Calculated properties

At the PBE level, monoclinic CrCsCl3 (space group C2/c) shows a net spin moment of 0.00 Bohr magnetons per atom. According to r2SCAN, BaAgGe5 (space group I-4m2) has a net spin moment of 0.00 Bohr magnetons per atom.